First-principles data

| formula | space group | functional | result | experiment |
|---|---|---|---|---|
| Ba2TiO4 | Ama2 | r²SCAN | ρ 5.00 g/cm3; cohesive energy (E_coh) 6.10 eV/atom | Ba2TiO4 (P21/c): density 5.3 g/cm³ (pycnometric) |
| CdF₂MnO | P1̄ | r²SCAN+U | ρ 5.39 g/cm3 | - |
| Th3Sc | Pm-3m | r²SCAN | ρ 10.04 g/cm3; cohesive energy (E_coh) 5.40 eV/atom; density of states at the Fermi level 1.369 per eV per atom | - |
| LiS₂Sb | C2/c | r²SCAN+rVV10 | ρ 3.81 g/cm3; energy above the lowest-energy combination of other phases 10 meV/atom; cohesive energy (E_coh) 3.43 eV/atom | - |